Simulation summary

Crystal, Symmetry, System, Functional, Remark, Isotropic ²⁹Si hyperfine coupling a [MHz], Axial ²⁹Si hyperfine coupling b (A∥ = a + 2b) [MHz]
diamond cubic Si, Fd-3m, "B on Si's site next to interstitial Si, charge 0, spin 1/2, about Cs symmetry, nucleus: Si with 4 Si at 2.35 to 2.36 Å, 5.61 Å from the atom with the most spin, mean of 2 alike", PBEsol on HSE06 geometries, this charge is never the stable one; the isotropic part lacks core polarization, -23.8, -2.07